DFT results

polar orthorhombic hafnia [Pca21], Al_Hf-Si_Hf, charge 0, spin 1/2, about C1 symmetry, nucleus: Hf with 7 O at 2.04 to 2.25 Å, 2.25 Å from the atom with the most spin by PBEsol on HSE06 geometries (remark: a lower, rearranged state exists; the electron may be partly the host's own; the isotropic part lacks core polarization) → isotropic ¹⁷⁷Hf hyperfine coupling a -11.2 MHz, axial ¹⁷⁷Hf hyperfine coupling b (A∥ = a + 2b) -0.36 MHz
HZO [Pc], Rh_Hf, polar orthorhombic phase, Hf and Zr in alternate (001) planes, charge +1, spin 1, about C1 symmetry, nucleus: Hf with 7 O at 2.02 to 2.40 Å, 3.43 Å from the atom with the most spin by DD-PBE0 on HSE06 geometries (remark: hardly checked against measurements for such a metal; the isotropic part lacks core polarization) → isotropic ¹⁷⁷Hf hyperfine coupling a 3.36 MHz, axial ¹⁷⁷Hf hyperfine coupling b (A∥ = a + 2b) 0.57 MHz